First-principles data

SnSe, doped with 10^19 cm⁻³ Na, grown at 700 °C with anion share 1 by VASP (PBEsol with hybrid band edges) => log10 of the holes per cm³ 19.78, log10 of the compensating charge per cm³ 15.97, log10 of the solubility per cm³ 20.44, supersaturation -0.457 eV